Calculated properties

Compound & Space group & System & Functional & Result \\
\hline
ordered LaP$_{0.8}$Sb$_{0.2}$ & C2/m & biaxial ε$_{∥}$ = -0.5%, (001) plane & DFT (PBEsol) & longest Sb–neighbour distance in the first coordination sphere 3.154 angstrom; lattice strain perpendicular to the (001) planes 0.363 % \\
NaSbO3 & Cmcm & -1% uniaxial strain along [010] & DFT (r2SCAN) & longest Sb–neighbour distance in the first coordination sphere 1.983 angstrom; average lateral strain 0.205 % \\
Sb2O3 & P21/m & at 2 GPa & r²SCAN+D3(BJ) & longest Sb–neighbour distance in the first coordination sphere 2.009 angstrom; volumetric strain -7.212 % \\
In4AlP4Sb & Imm2 & at 1 GPa & DFT (r2SCAN) & longest Sb–neighbour distance in the first coordination sphere 2.746 angstrom; volumetric strain -1.456 % \\
Sn$_{4}$Au$_{5}$AgSb$_{4}$ & P$\bar{1}$ & P = 4 GPa & DFT (r2SCAN) & longest Sb–neighbour distance in the first coordination sphere 3.063 angstrom; volumetric strain -4.954 % \\
Ga$_{4}$InP$_{2}$N$_{2}$Sb & Cm & P = 7.5 GPa & DFT (r2SCAN) & longest Sb–neighbour distance in the first coordination sphere 2.554 angstrom; volumetric strain -6.649 % \\
Bi$_{3}$Pd$_{8}$Sr$_{4}$Sb & Fmm2 & biaxial ε$_{∥}$ = -3%, (010) plane & DFT (r2SCAN) & longest Sb–neighbour distance in the first coordination sphere 2.721 angstrom; lattice strain perpendicular to the (010) planes 3.041 % \\
SnIn$_{5}$Sb$_{2}$AsTe & P1 & biaxial ε$_{∥}$ = +2%, (001) plane & DFT (r2SCAN) & longest Sb–neighbour distance in the first coordination sphere 2.893 angstrom; lattice strain perpendicular to the (001) planes -1.784 % \\
In$_{5}$P$_{2}$Bi$_{2}$Sb & C2 & biaxial ε$_{∥}$ = -1.5%, (001) plane & DFT (r2SCAN) & longest Sb–neighbour distance in the first coordination sphere 2.847 angstrom; lattice strain perpendicular to the (001) planes 1.327 % \\
CaAgSb & Pnma & +1.5% biaxial strain in the (001) plane & hybrid DFT (HSE06) & longest Sb–neighbour distance in the first coordination sphere 3.335 angstrom; lattice strain perpendicular to the (001) planes -1.263 % \\
Bi2Sb4SeTe8 & Cm & +2.4% biaxial strain in the (001) plane & HSE06+D3 & longest Sb–neighbour distance in the first coordination sphere 3.242 angstrom; lattice strain perpendicular to the (001) planes -2.740 % \\
Mg2SbAs3 & Cmc21 & - & hybrid DFT (HSE06) & longest Sb–neighbour distance in the first coordination sphere 2.654 angstrom \\
Sn$_{3}$Pd$_{2}$Ni$_{6}$Sb & Pmm2 & - & DFT (r2SCAN) & longest Sb–neighbour distance in the first coordination sphere 2.923 angstrom \\
CuSb & P2$_{1}$/m & P = 8 GPa & DFT (r2SCAN) & longest Sb–neighbour distance in the first coordination sphere 2.860 angstrom; volumetric strain -7.100 % \\
AgSbS$_{16}$F$_{6}$ & C2/c & P = 1 GPa & r²SCAN+D3(BJ) & longest Sb–neighbour distance in the first coordination sphere 1.902 angstrom; volumetric strain -5.832 % \\
SbP$_{5}$ & Cm & biaxial ε$_{∥}$ = -4.5%, (001) plane & r²SCAN+D3(BJ) & longest Sb–neighbour distance in the first coordination sphere 2.850 angstrom; lattice strain perpendicular to the (001) planes 2.258 % \\